Computed values

| crystal | space group | case | theory | four-phonon (4ph) share of scattering among the phonons responsible for heat transport at 900 K from the Peierls–Boltzmann equation in r2SCAN [%] | cutoff MFP giving half of the total lattice thermal conductivity at 900 K by the BTE with the r2SCAN meta-GGA [nm] |
|---|---|---|---|---|---|
| CrGeO4 | I41md | temperature: 900 | DFT-r2SCAN | 7.0 | 14.2 |